First-principles data

crystal; symmetry; system; method; remark; E_B(Al 2p) − E_B(Al 2p, perfect crystal) [eV]
corundum (aluminium oxide); -; La–vacancy complex (La_Al–V_O), charge 0, atom: Al with 5 O at 1.83 to 2.03 Å, 1.9 Å from the defect; HSE06 ΔSCF on r2SCAN geometries; such values missed their lab check, which had only other elements; -0.95
wurtzite AlN; P63mc; Si on Al's site next to a vacancy of N, charge 0, atom: Al with 3 N at 1.89 to 1.93 Å, 1.8 Å from the defect; PBEsol ΔSCF on r2SCAN geometries; such values missed their lab check, which had only other elements; -0.28